DFT results

r2SCAN+U gives triclinic CaCuP$_{2}$O$_{7}$ in #2 a quadrupole coupling size (Cu) of 113 MHz and a highest NQR line (Cu) of 57.1 MHz.
r2SCAN predicts that monoclinic AgAu$_{4}$In in #12 has a shear modulus of 17.8 GPa, a Young's modulus of 50.9 GPa, a Poisson ratio of 0.43, a density of 15.5 g/cm³, a hydrostatic bulk modulus of 128 GPa and a universal anisotropy index of 1.4.
r2SCAN predicts that orthorhombic KCuCdF$_{6}$ in #74 has a mean Bader basin volume (K) of 20.6 Å³, a mean Bader basin volume (Cu) of 6.9 Å³, a mean Bader basin volume (Cd) of 14.2 Å³ and a mean Bader basin volume (F) of 14.4 Å³.
r2SCAN predicts that tetragonal VPd$_{6}$Te in #123 has a shear modulus of 45.2 GPa, a Young's modulus of 124 GPa, a Poisson ratio of 0.37, a density of 10.8 g/cm³, a hydrostatic bulk modulus of 158 GPa and a universal anisotropy index of 0.29.
r2SCAN+rVV10 shifted to the HSE06 gap predicts that Rb2CaThTe4 in P2/m has a theoretical onset above band gap of 0.68 eV, an onset of direct absorption at 10 per μm of 2.88 eV, a direct absorption at 589 nm of 0.049 per μm and an efficiency of an ideal solar cell 0.5 μm thick by direct absorption of 9.5 %.
r2SCAN predicts that Ba3Pt2In3 in Cmcm has a states at the Fermi level per eV per atom of its element (Ba 5d) of 0.58, a states at the Fermi level per eV per atom of its element (Pt 5d) of 0.25, a states at the Fermi level per eV per atom of its element (In 5s) of 0.048 and a states at the Fermi level per eV per atom of its element (In 5p) of 0.79.
r2SCAN+rVV10 predicts that orthorhombic GaPSe$_{4}$ in #20 has a formation energy of -0.30 eV per atom.
r2SCAN predicts that hexagonal V$_{4}$SiC$_{2}$S in #187 has an electrons per atom (filled shells, V 3d) of 3.9, a band centre from the Fermi level (filled shells, V 3d) of -3.10 eV, an electrons per atom (filled shells, Si 3p) of 2.9, a band centre from the Fermi level (filled shells, Si 3p) of -3.75 eV, an electrons per atom (filled shells, C 2p) of 3.3 and a band centre from the Fermi level (filled shells, C 2p) of -4.74 eV.
r2SCAN gives tetragonal CePa$_{4}$O$_{10}$ in #139 a mean Bader charge (Ce) of 2.16 e, a mean Bader charge (Pa) of 2.77 e and a mean Bader charge (O) of -1.32 e.
r2SCAN+U gives KCoScF6 in P312 a magnetisation of 0.24 T.
r2SCAN + SOC predicts that tetragonal Cs$_{4}$PoS in #123 has a valence spin splitting of 0.00 meV, a valence spin splitting coefficient α of 0.00 eV Å, a conduction spin splitting of 0.00 meV and a conduction spin splitting coefficient α of 0.00 eV Å.
r2SCAN+U shifted to the HSE06 gap predicts that triclinic MgTi$_{2}$Si$_{4}$O$_{12}$ in #1 has a refractive index at 589 nm (at 49° from c) of 1.74, a refractive index at 589 nm (another way at 49° from c) of 1.75 and a refractive index at 589 nm (at 28° from b) of 1.77.